Ru(CH3NC(CH3)NCH2)(Me-amd)(CO)2 adsorbed on Ru(0001) precovered with 12.6 Si per nm², 1.59 nm² cell, Me-amd: N,N'-dimethylacetamidinate | rev-vdW-DF2 (remark: the surface itself rearranges; the layer rearranges into a higher form than its reference, and a lower one may exist; an adsorbed state may be short-lived; the layer has a lower arrangement that the search missed; the search may have missed a lower arrangement of the layer) | length of the longest Ru-C bond within the adsorbed species: 1.98 Å | length of the longest C-O bond within the adsorbed species: 1.20 Å